lanthanum nickel silicide (La₃Ni₃Si₇) (Amm2), (1 1 5)-oriented surface / DFT (r2SCAN) / molecular NH₃ adsorption energy (DFT, r2SCAN) -0.86 eV
Mg-Sn compound Mg₁₅Sn (P-6m2) / DFT (r2SCAN) / formation energy -0.02 eV per atom
strontium indium sulfide (SrIn₂S₄) (Pnma) / r2SCAN+rVV10 / formation energy -1.31 eV per atom
ordered Ga₀.₅Al₀.₅P (1 1 2) (P-4m2) / the study of adsorption in HSE06 (starting from r2SCAN's structures) / adsorption energy E_ads of CO calculated with the HSE06 hybrid functional -0.51 eV
vanadium gallium carbide (V₅GaC₂) (Immm), (0 1 0)-oriented surface / DFT (r2SCAN) / work function Φ 3.61 eV
Sr-In-Al compound Sr₃In₄Al₂ (Cm) / DFT (r2SCAN) / atomic volume 28.2 Å3/atom
aluminum hafnium oxide (Al₂HfO₅) (Cmcm) / hybrid DFT (HSE06) / calculated smallest direct gap 6.82 eV
Cu₂CdSiSe₃S (1 2 0) (Pmn2₁) / r2SCAN+rVV10 / γ_surf 0.39 J/m2
Ag8Sn3 (C2/m) / DFT (r2SCAN) / formation energy 0.05 eV per atom
Gd-Ir-In compound Gd₃Ir₂In₄ (P-6) / DFT (r2SCAN) / crystallographic density Dx 10.58 g/cc / formation energy with respect to competing phases -13 meV atom⁻¹ / cohesive energy Ec 4.72 eV per atom / D(EF) 0.55 per eV per atom
V-Ni-Al compound VNiAl (P4mm) / DFT (r2SCAN) / calculated energy band gap 0.00 eV
magnesium cadmium tungsten oxide (Mg₂CdWO₆) (P2₁) / an optimally tuned hybrid (PBE-based, with a spin-orbit correction) / calculated band gap indirectness (E_dir − Eg) from the optimally tuned hybrid 0.09 eV